Simulation summary

formula & symmetry & theory & result & measured \\
\hline
Rb$_2$CdO$_2$ & P2$_1$/c & r2SCAN & bulk modulus B$_0$ 43 GPa & - \\
orthorhombic dysprosium orthoaluminate & - & r2SCAN & calculated density 7.78 g cm⁻³; decomposition energy (negative if stable) -10 meV atom⁻¹ & density = 7.702 g/cm³ (perovskite, from unit-cell volume) \\
PdPt$_3$Pb$_4$(1 0 3) slab & P2$_1$/m & r2SCAN & vacuum work function 4.19 eV & - \\
Be$_2$BPN$_4$ & I$\bar{4}$ & r2SCAN & formation energy -1.19 eV/atom & - \\